Calculated properties

According to r2SCAN with semicore states, an O atom (bonded to 2 In and 1 Ga at 1.78 to 2.30 Å) in amorphous phase of In-Ga-Zn-O with 3:2:1 cation stoichiometry (pristine, quenched model 2) (remark: such values missed their lab check; a learned potential made the glass) has a quadrupole coupling C_Q of ¹⁷O of 4.82 MHz.